Simulation summary

Q: What does HSE06 on r2SCAN geometries give for Si-doped BP (F-43m, 6.25% of P sites substituted, 2.7×10²¹ cm⁻³) (non-SOC calculation, ordered array of neutral impurities, host at its undoped r2SCAN lattice constants) (remark: this method missed its lab check)?
A: The calculated band gap change of the undoped host at the same hole concentration in a jellium background is -0.044 eV, the m*_opt (undoped host + jellium, same hole concentration) is 0.434 m_0 and the unscreened free-carrier plasma energy of the dopant-free host under p-type jellium doping to the same carrier concentration is 2.92 eV.

Q: What does r2SCAN molecular dynamics give for the recoil ejection of HfF4 from the surface of rearranged form of amorphous HfO2 with F (kick along the outward normal to the group HfF4 as a whole with ligands that it shared with its neighbours, which has 2 Hf-O and 3 F-Hf bonds to the surface and whose Hf lies 1.90 Å below the highest atom, 1.19 nm² cell at 0 K, one trajectory after a recoil of 11.81 eV) (remark: may be off, as the trajectory didn't conserve energy well; a learned potential made the glass)?
A: The peak restoring force F_max on HfF4 is 6.74 eV/Å, the HfF4 rise at max. force is 0.57 Å, the outgoing polar angle θ_out of HfF4 at the point of escape is 49 deg, the lateral center-of-mass kinetic energy of HfF4 upon detachment from the surface is 0.59 eV, the E_kin (rot. + vib.) of the outgoing HfF4 as it escapes the surface is 1.07 eV and the kinetic energy of the substrate when the HfF4 group clears the surface is 1.52 eV.

Q: What does G0W0@ωB97X-D3(BJ)//ωB97X-D3(BJ) give for gaseous Ru(Me-amd)(CO)2 (name: dicarbonyl(N,N'-dimethylacetamidinato)ruthenium) (remark: not checked against measurements)?
A: The binding energy of occupied level 7, counted from the highest, with levels of like energy grouped is 10.2 eV, the binding energy of occupied level 8, counted from the highest, with levels of like energy grouped is 11.0 eV, the binding energy of occupied level 9, counted from the highest, with levels of like energy grouped is 11.9 eV, the binding energy of occupied level 10, counted from the highest, with levels of like energy grouped is 13.6 eV, the binding energy of occupied level 11, counted from the highest, with levels of like energy grouped is 14.1 eV and the binding energy of occupied level 12, counted from the highest, with levels of like energy grouped is 14.5 eV.

Q: What does DFT-r2SCAN give for a Zn atom (bonded to 5 O; 3.37 Å from the defect) at interstitial H (charge -1; as H on metal; nearest metals In at 1.9 Å, In at 1.9 Å, In at 3.1 Å, In at 3.3 Å and Zn at 3.4 Å) in amorphous indium-zinc oxide (5:1 In:Zn) (remark: such values missed their lab check; a learned potential made the glass; usually not the lowest form at this charge; the sign means little, as η is near 1)?
A: The zinc-67 quadrupolar coupling C_Q is -25.5 MHz and the electric-field-gradient (EFG) asymmetry η is 0.93.

Task: estimate the DFT-HSE06 result for Mo on Si's site in diamond cubic Si [Fd-3m] (charge -1, 1 unpaired electron) (remark: from a small supercell, whose images affect the defect strongly; the force constants are rough).
Answer: Mo self-force constant along the softest principal axis 14.6 eV/Å², on-site force constant of Mo along the intermediate principal axis 16.7 eV/Å² and largest eigenvalue of the on-site force-constant matrix of Mo 16.7 eV/Å²

Task: estimate the DFT-PBEsol result for S_i in CuAu-I ordered In0.5Ga0.5As (ordered alloy, at the energy minimum of the migration path) (remark: a rival form or path lies close; not checked against measurements).
Answer: lowest eigenvalue of the elastic dipole tensor in charge state 0 (positive for lattice expansion) 2.9 eV, middle principal value of the elastic dipole tensor Pij at q = 0 (positive = expands the crystal) 5.3 eV and maximum eigenvalue of the elastic dipole tensor Pij for q = 0 (positive = expansive) 15.2 eV

Task: estimate the DFT-r2SCAN result for an H atom (neighbours Ga at 1.62 Å (which has 3 O), Zn at 1.77 Å (3 O); nearest O at 2.79 and 2.83 Å) at an O vacancy holding one H (charge +1; as H on metal; the missing O was bonded to 1 In, 1 Ga and 1 Zn; nearest metals Ga at 1.9 Å, Zn at 2.2 Å, Zn at 2.7 Å, In at 3.0 Å and Ga at 3.7 Å) in amorphous phase of In-Ga-Zn-O with 2:1:2 cation stoichiometry (remark: such values missed their lab check, which had only other elements; a learned potential made the glass).
Answer: ²H quadrupole coupling constant C_Q 0.078 MHz and electric-field-gradient (EFG) asymmetry η 0.22

Task: estimate the r2SCAN on HSE06 geometries result for N_C–Be_C in carbon (C) [#227] (charge +1, spin 1, about C3v symmetry, nucleus: Be with 1 N at 1.59 Å and 3 C at 1.71 Å, part of the defect, 1.71 Å from the atom with the most spin).
Answer: ⁹Be Fermi contact parameter 3.35 MHz, axial hyperfine constant (A∥ − a_iso)/2 of the ⁹Be nucleus 1.50 MHz, CQ(⁹Be) -0.40 MHz and ∫(ρ↑ − ρ↓) dV over the atom's Voronoi cell 0.178 electrons

Q: What does DFT-PBEsol give for the band of the antisymmetric C-H stretch of CH2 bonded to C and Zn (mixed with the antisymmetric C-H stretch of CH3 bonded to C; one mode per cell) at the reacting site after the step Hf-O-H* + ZnEt2 → Hf-O-ZnEt* + C2H6 (earlier: HfCl4 binds at O-H and loses Cl as HCl, then H2O replaces the grafted group's Cl with OH, releasing HCl (three times)) on α-cristobalite SiO2(101) with 4.9 single silanols per nm² (1.6 nm² cell) (remark: not checked against measurements; another conformer than in r2SCAN+rVV10; the product may have lower forms)?
A: The IR intensity per cell with the field normal to the surface is 0.2 km/mol.

Task: estimate the LAK on r2SCAN geometries result for a Ga atom (bonded to 5 O; 3.87 Å from the defect) at an O vacancy holding two H (charge 0; as two H on metals; the missing O was bonded to 2 Ga and 1 Zn; nearest metals Ga at 1.7 Å, Zn at 2.6 Å, Ga at 2.6 Å, Ga at 3.1 Å and Ga at 3.1 Å) in amorphous phase of In-Ga-Zn-O with 1:2:1 cation stoichiometry (remark: such values missed their lab check; a learned potential made the glass; includes a lasting rearrangement of the glass).
Answer: C_Q(⁷¹Ga) 14.4 MHz

Q: What does r2SCAN+rVV10 give for the band of the C-C stretch of CH3 bonded to C (mixed with the rock of CH3 bonded to C; the higher in wavenumber of 2 such; one mode per cell) at the reacting site after the step O-AlMe(OiPr)* + H2O → O-Al(OH)(OiPr)* + CH4 (earlier: AlMe2(OiPr) monomer binds at O-H and loses Me as CH4) on amorphous InGaZnO4 with 6.9 OH/nm² (simulation cell of 1.2 nm²) (remark: not checked against measurements; one small patch, and a learned potential made the glass; the product may have lower forms)?
A: The IR intensity per cell with the field normal to the surface is 1.6 km/mol.

Q: What does DD-PBE0 on r2SCAN+rVV10 geometries give for rutile TiO2 with 1 Y for Ti and 1 V for Ti in 16 formula units (lowest arrangement found, stress-free, space group P1) (remark: not checked against measurements; the rutile cell can't hold a distortion that may lower it)?
A: The calculated band gap is 2.9 eV.

Q: What does rev-vdW-DF2 + harmonic transition-state theory give for outward hopping of O at the Si termination of IrSi(011) (lattice axes b < a < c, O coverage 10.2 nm⁻² (8 atoms per cell), most weakly bound adatom moved from its most stable site up to 2.15 Å deep to its most stable surface site, other adatoms remaining on the surface) (remark: not checked against measurements; the layer reconstructs the surface, and other reconstructions may be lower; a whole plane shifted sideways, so it may depend on the slab's size; the highest saddle may be that of a move along the surface; the saddle leads to a state with a displaced host atom)?
A: The log₁₀ rate constant (s⁻¹) at 200 °C is -3.1, the log₁₀ rate constant (s⁻¹) at 300 °C is -0.2 and the log₁₀ rate constant (s⁻¹) at 400 °C is 1.7.

Task: estimate the LAK on r2SCAN geometries result for an O atom (bonded to 4 In; 3.49 Å from the defect) at an O vacancy holding one H (charge +1; as H on metal; the missing O was bonded to 3 In and 1 Ga; nearest metals In at 2.1 Å, In at 2.1 Å, Ga at 2.4 Å, In at 2.6 Å and In at 3.6 Å) in amorphous indium-gallium oxide (3:1 In:Ga) (remark: such values missed their lab check; a learned potential made the glass).
Answer: ¹⁷O quadrupolar coupling constant C_Q 1.16 MHz

Task: estimate the optB88-vdW on rev-vdW-DF2 geometries result for an ordered monolayer of the phosphonic acid C11H26NO3P (R-PO(OH)2 → RPO3H* + ½ H2, R = 11-aminoundecyl) on pristine (0001) facet of Co (Γ = 3.81 molecules nm⁻², 1/cell) (remark: not checked against measurements; noisy by about 0.05 eV).
Answer: substrate work function before coating 5.23 eV

Task: estimate the LAK on r2SCAN geometries result for an In atom (bonded to 5 O; to 6 O without the defect; 3.09 Å from the defect) at interstitial H (charge -1; as a hydroxyl; nearest metals Zn at 2.4 Å, Ga at 2.5 Å, Zn at 2.6 Å, Ga at 2.6 Å and In at 3.1 Å) in amorphous phase of In-Ga-Zn-O with 1:4:1 cation stoichiometry (remark: such values missed their lab check, which had only other elements; a learned potential made the glass; metals trap two of the electrons, and in HSE06 such forms are almost never as stable as charge +1; includes a lasting rearrangement of the glass).
Answer: indium-115 quadrupolar coupling C_Q 114 MHz

Task: estimate the LAK on r2SCAN geometries result for a Ga atom (bonded to 5 O; 3.27 Å from the defect) at an O vacancy holding two H (charge 0; as two H on metals; the missing O was bonded to 3 Ga; nearest metals Ga at 1.9 Å, Ga at 2.1 Å, Ga at 2.6 Å, Ga at 3.0 Å and Ga at 3.4 Å) in amorphous Ga-Zn oxide (Ga:Zn = 5:1) (remark: such values missed their lab check; a learned potential made the glass).
Answer: C_Q(⁷¹Ga) -16.8 MHz

Task: estimate the DFT-HSE06 result for an Mn atom at an interstitial site inside a suspended 2H-MoTe2 monolayer (remark: such sites, shapes and spins missed their lab check).
Answer: Bader charge of Mn for the defect in charge state -1 0.50 e, d_min(Mn–Te) in charge state -2 2.65 Å and Bader charge of Mn for the defect in charge state -2 0.73 e

Task: estimate the CCSD(T)//ωB97X-D3(BJ) result for the gas-phase ion-pair formation e⁻ + AlMe3(PMe3) → AlMe3⁻ + PMe3⁺ + e⁻ (remark: not checked against measurements).
Answer: thermodynamic threshold (T = 0 K) 8.79 eV

Task: estimate the ωB97M-V/SMD//B3LYP-D4 result for the first intermediate in the aqueous cleavage of the Si-N bond of Si(NHSiH3)(OH)2-NHSiH3 (a cluster model of silicon nitride) by F⁻ with NH4⁺ (3 further explicit waters, etchant at 1 mol/L, its parts already together, associative path; at this point: adduct).
Answer: bond order (Wiberg) of the Si–N linkage to the departing fragment 0.75, IAO-derived charge of the silicon center 1.80 e, IAO-derived partial atomic charge on the N being displaced -1.18 e and Wiberg bond order of the new Si–F bond 0.38

Q: What does DD-r2SCAN give for Ge on Al's site next to La on Al's site in alpha-Al2O3 [R-3c] (in its lowest form at each charge) (remark: not checked against measurements)?
A: The (2+/+) CTL above the VBM is 1.44 eV, the pressure coefficient of ε(+2/+1) − EV is -9 meV/GPa and the ∂(E_CBM − ε(+2/+1))/∂P is 59 meV/GPa.

Task: estimate the r2SCAN ΔSCF on r2SCAN+rVV10 geometries result for a C atom (bonded to 2 F and C, and to N of the surface; one of 2 alike) of intact adsorbed hexafluorobutadiene on pristine GaN (10-10) facet (surface concentration Γ = 1.01 nm⁻²) (remark: not checked against measurements).
Answer: C 1s XPS chemical shift referenced to the C atom bonded to C and 2 F in the free C4F6 molecule -1.60 eV, initial-state contribution to the C 1s core-level shift relative to C bonded to 2 F and C in gas-phase C4F6 -0.18 eV and core-hole screening contribution to the C 1s binding energy shift with respect to C bound to 2 F and another C in gaseous C4F6 -1.42 eV

Q: What does PBEsol ΔSCF on HSE06 geometries give for a Si atom (bonded to 1 F at 1.60 Å, 1 O at 1.65 Å and 2 Si at 2.31 to 2.33 Å; bonded to the added F; 0.8 Å into the Si from the interface) at a Si dangling bond (backed by two Si and one O) with added F (charge 0; 0.2 Å into the Si from the interface) in a stack of Al2O3 on Si(001) (remark: atoms' shifts narrowly missed their lab check; one small model of the interface; the frozen core made Si's shifts 12% too large in test molecules)?
A: The ΔBE (Si 2p, same atom, with defect minus without) is 0.92 eV, the Si 2p core-level shift in the initial-state approximation, with respect to the same atom in the absence of the defect is 0.77 eV and the final-state (screening) contribution to the Si 2p binding energy shift relative to the same atom in the defect-free structure is 0.15 eV.

Task: estimate the DFT-HSE06 result for Zn on Si's site in 4H-SiC [P63mc] (on the hexagonal site of Si, net spin 3 μB at charge +1 and 2 μB at charge 0) (remark: the spin is unsure).
Answer: (+/0) CTL above the VBM 0.22 eV and (+/0) CTL below the CBM 2.92 eV